Computed values

Within r²SCAN+rVV10, the band of the O-H stretch of weakly hydrogen-bonded OH bonded to Si (the lower in wavenumber of 2 such; one mode per cell) at the reacting site after the step O-SiMe3* + AlMe3 → O-AlMe2* + SiMe4 (earlier: SiMe3(NMe2) binds at O-H and loses NMe2 as HNMe2) on α-cristobalite SiO2(101) with 4.9 single silanols per nm² (1.6 nm² cell) (remark: such values missed their lab check in r2SCAN+rVV10; the product may have lower forms; rough for a hydrogen-bonded group) is found to have a band position with Morse anharmonic correction of 3525 cm⁻¹.